Q: What does r2SCAN + spin-orbit coupling give for RbBa2IO6 in R-3?
A: The spin splitting of the valence band is 0.00 meV, the linear spin-splitting coefficient for holes is 0.00 eV Å, the conduction-band spin splitting is 0.00 meV and the spin-splitting coefficient α for conduction electrons is 0.00 eV Å.